Calculated properties

Task: estimate the PBEsol + Landauer transport result for Ni at the symmetric tilt GB in hcp Ru with boundary plane (10$\bar{1}$1) and tilt axis [1$\bar{2}$10] (solute in place of Ru, solute density per area 1.52 nm⁻²) (remark: the same calculation in r2SCAN missed its lab check on pure metals' clean boundaries; may not be converged).
Answer: segregation-induced change in GB specific resistance 0.067 fΩ m², RA product 0.350 fΩ m², average electron reflection coefficient 36.1 % and Landauer–Büttiker conductance per unit area 1.032 ×10¹⁵ S/m²

Task: estimate the LAK + Landauer transport result for interstitial C at a Σ17 61.9° (1 $\bar{5}$ 5)/($\bar{7}$ $\bar{1}$ 1) asymmetric GB in bcc Mo (rank 14 among 64 sites, lowest MLIP energy first, solute density 0.71 nm⁻²) (remark: the same calculation in r2SCAN missed its lab check on pure metals' clean boundaries).
Answer: segregation-induced change in GB specific resistance 0.045 fΩ m², RA product 1.07 fΩ m², mean probability of electron backscattering into the (1 $\bar{5}$ 5) grain for incidence from that grain 54.2 %, mean probability of electron backscattering into the ($\bar{7}$ $\bar{1}$ 1) grain for incidence from that grain 56.8 % and Landauer–Büttiker conductance per unit area 0.5184 ×10¹⁵ S/m²

Q: What does r2SCAN + Landauer transport give for interstitial O solute at the (110) twin interface in NiSi with the MnP structure (areal solute density 1.47 atoms/nm²) (remark: this method missed its lab check on pure metals' clean boundaries; may not be converged)?
A: The segregation-induced change in GB specific resistance is 0.53 fΩ m², the RA product is 1.70 fΩ m², the average electron reflection coefficient is 50.8 % and the Landauer–Büttiker conductance per unit area is 0.2983 ×10¹⁵ S/m².

Q: What does PBEsol + Landauer transport give for S substituting for Sc at the Σ11 (113)[1-10] symmetric tilt grain boundary in L12 Al3Sc (areal solute density 1.81 atoms/nm²) (remark: the same calculation in r2SCAN missed its lab check on pure metals' clean boundaries; may not be converged)?
A: The segregation-induced change in GB specific resistance is 0.17 fΩ m², the RA product is 1.88 fΩ m², the average electron reflection coefficient is 52.0 % and the Landauer–Büttiker conductance per unit area is 0.2760 ×10¹⁵ S/m².

Q: What does r2SCAN + Landauer transport give for O at the asymmetric 52.2° grain boundary (3 -4 0)/(2 -11 10) (Σ75) in CsCl-type RuAl (lowest arrangement found, 3.0 solute atoms per nm²) (remark: this method missed its lab check on pure metals' clean boundaries)?
A: The segregation-induced change in GB specific resistance is 0.244 fΩ m², the RA product is 1.58 fΩ m², the mean probability of electron backscattering into the (3 $\bar{4}$ 0) grain for incidence from that grain is 68.3 %, the mean probability of electron backscattering into the (2 $\bar{1}$1 10) grain for incidence from that grain is 68.4 % and the Landauer–Büttiker conductance per unit area is 0.4310 ×10¹⁵ S/m².

Task: estimate the LAK + Landauer transport result for Sc at the Σ5 (310)[001] symmetric tilt grain boundary in fcc Cu (substituting for Cu, 4.95 solute atoms per nm²) (remark: the same calculation in r2SCAN missed its lab check on pure metals' clean boundaries; may not be converged).
Answer: segregation-induced change in GB specific resistance 0.176 fΩ m², RA product 0.333 fΩ m², average electron reflection coefficient 27.6 % and Landauer–Büttiker conductance per unit area 0.8277 ×10¹⁵ S/m²

Task: estimate the LAK + Landauer transport result for C occupying an interstitial site at the CsCl-type NiAl Σ5 (310)/[001] symmetric tilt grain boundary (areal solute density 1.29 atoms/nm²) (remark: the same calculation in r2SCAN missed its lab check on pure metals' clean boundaries).
Answer: segregation-induced change in GB specific resistance 0.147 fΩ m², RA product 0.742 fΩ m², average electron reflection coefficient 42.5 % and Landauer–Büttiker conductance per unit area 0.5734 ×10¹⁵ S/m²

Task: estimate the r2SCAN + Landauer transport result for F at the Σ5 (210)[001] symmetric tilt grain boundary in fcc Ir (substituting for Ir, 3.03 solute atoms per nm²) (remark: this method missed its lab check on pure metals' clean boundaries; the solute changed the boundary's structure; may not be converged).
Answer: segregation-induced change in GB specific resistance 0.329 fΩ m², RA product 0.787 fΩ m², average electron reflection coefficient 61.7 % and Landauer–Büttiker conductance per unit area 0.7842 ×10¹⁵ S/m²